According to vdW-DF-cx, titanium oxybromide (space group Pmmn) has an electronic density of states near the Fermi level (within about 0.2 eV) of 0.534 states/eV per atom. At the vdW-DF-C09 level, Au5 Cu1 Sn6 (10-10) (space group P-3m1) (t_film = 11.2 Å) shows an electronic density of states near the Fermi level (within about 0.2 eV) of 0.493 states/eV per atom. At the DFT (LDA) level, a 2D slab of Ga2 Se1 Te1 (space group R3m) (2L) (remark: doubtful) shows an IP of 4.9 eV. According to PBE+D3(BJ), F on the O site (site 1 of 3) in selenium dioxide (space group Pmc2_1) (1/16 substitution) (remark: doubtful: the moment doesn't fit the electron count, so bands are partly filled on this k-mesh) has a net μ_spin per cell of 0.778 Bohr magnetons and a maximum spin magnetic moment on a single atom of 0.060 Bohr magnetons.